We ran r²SCAN+rVV10 on a sheet of 2H-VS2 (4 layers) and found that its net magnetization is 0.32 Bohr magnetons per atom.
When a copper-for-magnesium substitution in orthorhombic MgZr2N3 (magnesium zirconium nitride) [Pnma, no. 62] (1 in 8) is calculated with r2SCAN meta-GGA, the density of states N(E) averaged over approximately EF ± 0.4 eV is 0.158 states/eV per atom.
When monoclinic Ta4Cr7Mo intermetallic [P2/m, no. 10] (far pair) is calculated with SCAN+rVV10, the density of states N(E) averaged over approximately EF ± 0.4 eV is 0.979 states/eV per atom.
We ran SOGGA on a neutral interstitial carbon atom in tetragonal Y8Ge5Te [I-4, no. 82] (28-atom cell) and found that its density of states N(E) averaged over approximately EF ± 0.4 eV is 0.531 states/eV per atom.
When a selenium-for-arsenic substitution in trigonal In4PAsSb2 [P3m1, no. 156] (1 in 4) is calculated with r2SCAN meta-GGA, the substitutional energy is -0.03 eV.
We ran HSE06 hybrid DFT on the (0001) facet of rhombohedral Mg3Ga intermetallic [R-3m, no. 166] (9.9 Å film) and found that its computed bandgap is 0.00 eV.
When orthorhombic ZnSiP2 [Fdd2, no. 43] is calculated with DFT (PBEsol), the mean atomic volume is 18.7 Å^3/atom.
We ran DFT-LDA on hexagonal Zr2N2Te(11-20) [P6_3/mmc, no. 194] (7.3 Å film) (remark: doubtful: it includes the strain energy of another functional's geometry) and found that its surface energy σ is 1.41 J m-2.
We ran HSE06 hybrid DFT on a hafnium-for-iron substitution in alpha-BiFeO3 (1 in 6) (remark: doubtful: the result may owe much to the strain of another method's geometry) and found that its computed widest DOS gap near the Fermi level EF is 1.581 eV and its computed occupied-unoccupied gap is 0.194 eV.
When orthorhombic BeSiN2(010) [Pna2_1, no. 33] (14.4 Å film) is calculated with PET-OMat-S (machine-learned potential), the surface energy σ is 2.39 J m-2.
We ran r2SCAN meta-GGA on a phosphorus-for-carbon substitution (next to 1 Al) in tetragonal Y5Al3C4 (yttrium aluminum carbide) [P4/mbm, no. 127] (1 in 16) and found that its lattice constant a is 10.98 Å, its length of lattice vector c is 3.531 Å, its average distance from the impurity site to its closest neighbour is 2.322 Å and its lattice volume change on a per-atom basis is 1.839 %.
We ran r2SCAN meta-GGA on tetragonal Li2TlAsS4 [I-42m, no. 121] (remark: doubtful) and found that its direction-averaged hole mass mh (harmonic mean) is 0.745 mₑ.
When Co substituting for Zn in Ca3ZnMnO6 [R-3c] (1 in 4) is calculated with r²SCAN+rVV10 (remark: not the ground state), the total spin moment ms of the cell is 15 μ_B and the largest on-site spin moment is 2.645 μ_B.
We ran HSE06 hybrid DFT on a phosphorus-for-oxygen substitution in 3R-CuInO2 (1 in 14) (remark: doubtful: it includes the strain energy of another functional's geometry) and found that its substitutional energy is 5.22 eV.
We ran PET-OMat-S (machine-learned potential) on a sodium-for-germanium substitution in tetragonal GeS2 [I-42d, no. 122] (1 in 10) and found that its substitutional energy is 1.48 eV.
When a fluorine-for-oxygen substitution (4-fold site) in tetragonal KNaGdTaO5 [P4/nmm, no. 129] (1 in 20) is calculated with DFT (PBEsol) (remark: doubtful), the total spin moment ms of the cell is 27.16 μ_B and the largest on-site spin moment is 6.756 μ_B.